DFT results

Ga2AlInAsBi3 (space group No. 8), +1% [010] uniaxial strain | GGA-PBEsol | maximum first-shell bond length around aluminum 2.834 Å | mean ε_trans -0.314 %
SnSiO4 (space group No. 18) | PBEsol+D3 | calculated Eg^dir 2.496 eV
Ru3Cu (space group No. 166) | SevenNet-l3i5 (machine-learned potential) | E_f 0.17 eV/atom
Ni9LaMg2 (space group No. 166), +1% biaxial strain in (0001), no Poisson relaxation | GGA-PBEsol | mean nearest-neighbour (NN) spacing 2.495 Å | shortest Ni–X distance (X in the first shell) 2.378 Å | maximum first-shell bond length around nickel 2.458 Å